amorphous InGaZnO4 with a low mass density of 4.75 g cm⁻³, In atom (with a share of the trapped electrons; neighbours O at 2.15, 2.22, 2.23 and 2.23 Å; nearest metal Ga at 2.71 Å; 5.23 Å from the defect) at an O vacancy holding one H (charge -1; as H on metal; the missing O was bonded to 2 Ga and 1 Zn; nearest metals Zn at 1.7 Å, Ga at 1.7 Å, Ga at 2.9 Å, Ga at 3.5 Å and In at 3.8 Å) by DFT-r2SCAN (remark: such values missed their lab check, which had only other elements; a learned potential made the glass; metals trap two of the electrons, and in HSE06 such forms are almost never as stable as charge +1; the sign means little, as η is near 1) -> indium-115 quadrupolar coupling C_Q 118 MHz, quadrupolar asymmetry parameter ηQ 0.93